Calculated properties

Formula	Case	Method	Remark	Result
bare W(110)	O atom (in C5O5W; bonded to C, and to W of the surface) of reacted W(CO)6 (split into C5O5W (on W) and CO (on W)), coverage 0.88 per nm²	PBEsol ΔSCF on r2SCAN+rVV10 geometries	its lab check passed, but had no case like this; other products may be lower	core-level O 1s binding energy (from the Fermi level, calibrated to one measured line) 531.03 eV
orthorhombic Hf₀.₅Zr₀.₅O₂ thin film between (111)-oriented TiN electrodes, with 5.6 additional oxygen atoms per square nanometer	O atom (bonded to 2 Zr at 2.10 to 2.43 Å and 2 Hf at 2.13 to 2.33 Å; 4.0 Å into the orthorhombic Hf0.5Zr0.5O2 from the electrode's outer plane that the polarization points away from) in a stack	PBEsol ΔSCF on r2SCAN geometries	atoms' shifts narrowly missed their lab check; one small model of the interface; the oxide has a head-to-head domain wall; the oxide's binding energies are probably too high	core-level O 1s binding energy (from the Fermi level, calibrated to one measured line) 531.57 eV
SiO₂ (amorphous, Si-CH₃ coverage 4.1 nm⁻²)	surface O atom (bonded to Si, and to Si of the adsorbate; 2.3 Å below the adsorbate-free surface's top heavy atom) beside reacted SiCl4 (split into Cl3Si (on O) and Cl (on Si)), at a coverage of 0.69/nm²	PBEsol ΔSCF on r2SCAN+rVV10 geometries	its lab check passed, but had no case like this; one small patch, and a learned potential made the glass; other products may be lower	core-level O 1s binding energy (from the vacuum level of the adsorbate-free surface, calibrated to one measured line) 537.58 eV; core-level O 1s binding-energy shift (relative to the substrate's own line) 0.28 eV
bare α-Al2O3(0001)	surface O atom (bonded to 3 Al, and to Al of the adsorbate; 0.1 Å below the adsorbate-free surface's top heavy atom; one of 3 alike) beside intact adsorbed AlCl3, coverage 0.73 per nm²	HSE06 ΔSCF on r2SCAN+rVV10 geometries	its lab check passed, but had no case like this	core-level O 1s binding energy (from the vacuum level of the adsorbate-free surface, calibrated to one measured line) 536.45 eV; core-level O 1s binding-energy shift (relative to the substrate's own line) 1.21 eV
hydroxylated rutile SnO2(110), with 4.7 terminal OH and 4.7 bridging OH per nm²	surface O atom (bonded to Sn, and to Mo of the adsorbate; 0.1 Å above the adsorbate-free surface's top heavy atom) beside the adsorbed product of the step O-H* + MoO2Cl2 → O-MoO2Cl* + HCl, at a coverage of 0.78/nm²	r2SCAN ΔSCF on r2SCAN+rVV10 geometries	its lab check passed, but had no case like this; the product may have lower forms	core-level O 1s binding energy (from the vacuum level of the adsorbate-free surface, calibrated to one measured line) 536.07 eV; core-level O 1s binding-energy shift (relative to the substrate's own line) 0.06 eV; initial-state part of the O 1s shift (relative to the substrate's own line) -0.06 eV; final-state (screening) part of the O 1s shift (relative to the substrate's own line) 0.12 eV
fluorinated monoclinic HfO2(001), with 7.6 bridging F per nm²	surface O atom (bonded to 2 Hf, and to Si of the adsorbate; level with the adsorbate-free surface's top heavy atom) beside reacted SiMe3Cl (split into C3H9Si (on O) and Cl (on Hf)), coverage 0.95 per nm²	r2SCAN ΔSCF on r2SCAN+rVV10 geometries	its lab check passed, but had no case like this; one of several forms of this termination; the surface is metastable, as it has a lower form; other products may be lower	core-level O 1s binding energy (from the vacuum level of the adsorbate-free surface, calibrated to one measured line) 537.05 eV; core-level O 1s binding-energy shift (relative to the substrate's own line) 0.61 eV; initial-state part of the O 1s shift (relative to the substrate's own line) 0.12 eV; final-state (screening) part of the O 1s shift (relative to the substrate's own line) 0.49 eV
a-InGaZnO₄ with OH coverage of 6.9 nm⁻²	O atom (in C6H15O3Si; bonded to C and Si) of the adsorbed product of the step O-H* + Si(OEt)4 → O-Si(OEt)3* + EtOH, at a coverage of 0.86/nm²	HSE06 ΔSCF on r2SCAN+rVV10 geometries	its lab check passed, but had no case like this; one small patch, and a learned potential made the glass; the surface is metastable, as it has a lower form; the product may have lower forms	core-level O 1s binding energy (from the vacuum level of the adsorbate-free surface, calibrated to one measured line) 536.84 eV; core-level O 1s binding-energy shift (relative to the substrate's own line) 2.31 eV
(2×2)-O/Ru(0001) (0.25 ML, hcp hollow)	surface O atom (bonded to Ru, and to Si of the adsorbate; 0.9 Å above the adsorbate-free surface's top heavy atom) beside reacted SiH3(NiPr2) (split into C6H14NSi (on O and Ru) and 3 × H (on Ru)), at a coverage of 0.99/nm²	PBEsol ΔSCF on r2SCAN+rVV10 geometries	its lab check passed, but had no case like this; other products may be lower	core-level O 1s binding energy (from the Fermi level, calibrated to one measured line) 529.39 eV
bare Ir(111) slab	O atom (bonded to H and C) of intact adsorbed acetic acid, at a coverage of 0.98/nm²	RPBE ΔSCF on r2SCAN+rVV10 geometries	-	core-level O 1s binding energy (from the Fermi level, calibrated to one measured line) 533.04 eV
bare Cu(111)	O atom (in Cl3MoO; bonded to Mo, and to Cu of the surface) of reacted MoOCl4 (split into Cl3MoO (on Cu) and Cl (on Cu)), coverage 1.14 per nm²	r2SCAN ΔSCF on r2SCAN+rVV10 geometries	its lab check passed, but had no case like this; other products may be lower	core-level O 1s binding energy (from the Fermi level, calibrated to one measured line) 530.61 eV
pristine TiN (100) facet	O atom (bonded to H and C, and to Ti of the surface; donating an H bond to O) of intact adsorbed acetylacetone (enol), at a coverage of 0.86/nm²	PBEsol ΔSCF on r2SCAN+rVV10 geometries	its lab check passed, but had no case like this	core-level O 1s binding energy (from the Fermi level, calibrated to one measured line) 532.73 eV
H-terminated Si(111) (one H per top-layer Si atom)	O atom (in ClMoO2; bonded to Mo; one of 2 alike) of the adsorbed product of the step Si-H* + MoO2Cl2 → Si-MoO2Cl* + HCl, at a coverage of 0.87/nm²	HSE06 ΔSCF on r2SCAN+rVV10 geometries	its lab check passed, but had no case like this; the product may have lower forms; less sure, as electrons probably drifted into a level that the hole pulls down	core-level O 1s binding energy (from the vacuum level of the adsorbate-free surface, calibrated to one measured line) 535.32 eV
metal-insulator-metal stack of monoclinic (010) ZrO₂ with (001) TiN electrodes and an additional oxygen dose of 5.5 × 10¹⁴ atoms/cm²	O atom (bonded to 3 Ti at 1.88 to 2.05 Å; bonded to the added Ti; 1.8 Å into the monoclinic ZrO2(010) from the electrode's outer plane) at Ti on Zr's site (3.0 Å into the monoclinic ZrO2(010) from the electrode's outer plane) in a stack	r2SCAN ΔSCF	atoms' shifts narrowly missed their lab check; one small model of the interface; the oxide's binding energies are probably too high	core-level O 1s binding energy (from the Fermi level, calibrated to one measured line) 529.91 eV
amorphous HfO₂ film with TaN(001) top and bottom electrodes	O atom (bonded to 1 Ta at 2.12 Å and 3 Hf at 2.17 to 2.22 Å; 2.0 Å into the amorphous HfO2 from the electrode's outer plane) in a stack	r2SCAN ΔSCF	atoms' shifts narrowly missed their lab check; one small model of the interface; the oxide's binding energies are probably too high	core-level O 1s binding energy (from the Fermi level, calibrated to one measured line) 531.63 eV
bare monoclinic ZrO2(-111)	surface O atom (bonded to 2 Zr, and to Cl of the adsorbate; 0.1 Å above the adsorbate-free surface's top heavy atom) beside reacted Cl2 (split into Cl (on O) and Cl (on Zr)), coverage 0.75 per nm²	r2SCAN ΔSCF on r2SCAN+rVV10 geometries	its lab check passed, but had no case like this; other products may be lower; less sure, as electrons probably drifted into a level that the hole pulls down	core-level O 1s binding energy (from the vacuum level of the adsorbate-free surface, calibrated to one measured line) 537.34 eV; core-level O 1s binding-energy shift (relative to the substrate's own line) 2.19 eV; final-state (screening) part of the O 1s shift (relative to the substrate's own line) 0.66 eV
gaseous butanol (BuOH)	O atom (bonded to H and C), molecule in isolation	r2SCAN ΔSCF on r2SCAN+rVV10 geometries	-	core-level O 1s binding energy (from the vacuum level, calibrated to one measured line) 538.64 eV; core-level O 1s binding-energy shift (relative to O bonded to 2 H in gaseous H2O) -1.26 eV; initial-state part of the O 1s shift (relative to O bonded to 2 H in gaseous H2O) -0.18 eV; final-state (screening) part of the O 1s shift (relative to O bonded to 2 H in gaseous H2O) -1.08 eV
OH-terminated anatase TiO₂(001) (4.7 terminal OH nm⁻²)	surface O atom (bonded to H and Ti, and to Ti of the adsorbate; donating an H bond to O; 0.2 Å below the adsorbate-free surface's top heavy atom) beside the adsorbed product of the step O-Ti(NMe2)3* + H2O → O-Ti(NMe2)2(OH)* + HNMe2 (earlier: Ti(NMe2)4 binds at O-H and loses NMe2 as HNMe2), at a coverage of 0.78/nm²	r2SCAN ΔSCF on r2SCAN+rVV10 geometries	its lab check passed, but had no case like this; the real surface's full reconstruction is left out; the product may have lower forms	core-level O 1s binding energy (from the vacuum level of the adsorbate-free surface, calibrated to one measured line) 536.84 eV; core-level O 1s binding-energy shift (relative to the substrate's own line) 1.18 eV; initial-state part of the O 1s shift (relative to the substrate's own line) 0.10 eV; final-state (screening) part of the O 1s shift (relative to the substrate's own line) 1.08 eV
bare Co(0001)	O atom (bonded to 3 Co of the surface) of the adsorbed product of the step MoO2Cl2 → MoOCl2* + O*, coverage 1.19 per nm²	PBEsol ΔSCF on r2SCAN+rVV10 geometries	its lab check passed, but had no case like this; the product may have lower forms	core-level O 1s binding energy (from the Fermi level, calibrated to one measured line) 529.72 eV
hydroxylated β-Ga2O3(010), with 5.8 terminal OH and 5.8 bridging OH per nm²	surface O atom (bonded to Ga, and to Si of the adsorbate; accepting 2 H bonds from O; 0.5 Å below the adsorbate-free surface's top heavy atom) beside the adsorbed product of the step O-H* + SiMe3(NMe2) → O-SiMe3* + HNMe2, coverage 0.73 per nm²	r2SCAN ΔSCF on r2SCAN+rVV10 geometries	its lab check passed, but had no case like this; the product may have lower forms	core-level O 1s binding energy (from the vacuum level of the adsorbate-free surface, calibrated to one measured line) 535.71 eV; core-level O 1s binding-energy shift (relative to the substrate's own line) -0.03 eV; initial-state part of the O 1s shift (relative to the substrate's own line) -0.42 eV; final-state (screening) part of the O 1s shift (relative to the substrate's own line) 0.39 eV
β-Si3N4(0001) with 6.0 NH2 and 6.0 NH per nm²	O atom (in C9H21O3Ti; bonded to C and Ti; one of 3 alike) of the adsorbed product of the step N-H* + Ti(OiPr)4 → N-Ti(OiPr)3* + iPrOH, coverage 0.67 per nm²	HSE06 ΔSCF on r2SCAN+rVV10 geometries	its lab check passed, but had no case like this; the product may have lower forms	core-level O 1s binding energy (from the vacuum level of the adsorbate-free surface, calibrated to one measured line) 535.42 eV
TiN(001)/amorphous HfO₂/TiN(001) with an excess of 5.2 O atoms nm⁻²	O atom (bonded to 1 Mg at 1.91 Å and 2 Hf at 2.00 to 2.04 Å; bonded to the added Mg; 4.2 Å into the amorphous HfO2 from the electrode's outer plane) at Mg on Hf's site (3.1 Å into the amorphous HfO2 from the electrode's outer plane) in a stack	PBEsol ΔSCF on r2SCAN geometries	atoms' shifts narrowly missed their lab check; one small model of the interface; the stack has a lower, rebuilt form; the oxide's binding energies are probably too high	core-level O 1s binding energy (from the Fermi level, calibrated to one measured line) 529.33 eV
pristine RuAl (110) facet	O atom (bonded to O, and to Ru of the surface; one of 2 alike) of intact adsorbed O2, at a coverage of 1.00/nm²	r2SCAN ΔSCF on r2SCAN+rVV10 geometries	its lab check passed, but had no case like this; at best metastable, as a reacted form is lower	core-level O 1s binding energy (from the Fermi level, calibrated to one measured line) 530.84 eV
gaseous phenol	O atom (bonded to H and C), molecule in isolation	PBEsol ΔSCF on r2SCAN+rVV10 geometries	-	core-level O 1s binding energy (from the vacuum level, calibrated to one measured line) 539.38 eV; core-level O 1s binding-energy shift (relative to O bonded to 2 H in gaseous H2O) -0.52 eV
half-monolayer (2×1) phase of O in triply coordinated sites on Mo(110)	surface O atom (bonded to 3 Mo, and to Hf of the adsorbate; 0.1 Å above the adsorbate-free surface's top heavy atom; one of 2 alike) beside intact adsorbed HfBr4, at a coverage of 0.89/nm²	r2SCAN ΔSCF on r2SCAN+rVV10 geometries	its lab check passed, but had no case like this; partly dissociated, with a bond stretched by over 18%	core-level O 1s binding energy (from the Fermi level, calibrated to one measured line) 530.97 eV